Calculated properties

Formula & Space group & Method & Transverse speed of sound in a polycrystal [km/s] & Elastic Debye temperature [K] \\
\hline
CsRbLi$_{4}$BiSb & Pmm2 & LDA & 1.695 & 181.9 \\
Al$_{2}$In$_{3}$N$_{5}$ & Imm2 & r²SCAN & 3.688 & 517.1 \\
La$_{2}$Ni$_{8}$SiGe & Immm & PET-OMat-S (machine-learned potential) & 2.566 & 350.4 \\
In$_{4}$Ga$_{2}$P$_{3}$As$_{3}$ & Pmm2 & GGA-PBEsol & 2.557 & 290.6 \\
In$_{3}$GaAlP$_{5}$ & R3m & GGA-PBEsol & 2.957 & 343.5 \\
NaAlPoTe & Ima2 & PET-MAD-S 1.6 (machine-learned potential) & 1.305 & 139.2 \\
Cd$_{4}$MgZnSe$_{5}$Te & Cm & PET-OMat-S (machine-learned potential) & 1.789 & 193.7 \\
TaNb$_{2}$Mn$_{3}$Co$_{3}$Ga$_{3}$ & Imm2 & MACE-MPA-0 (machine-learned potential) & 2.983 & 417.5 \\
HgHCl & P1 & r2SCAN+D3(BJ) & 0.861 & 100.4 \\
Gd$_{3}$GaO & P$\bar{4}$m2 & r²SCAN & 2.326 & 277.2 \\
SrAgI$_{6}$ & P$\bar{1}$ & GGA-PBEsol & 0.899 & 85.82 \\
FrRbAg$_{2}$TeSe & C2/m & GGA-PBEsol & 1.603 & 165.8 \\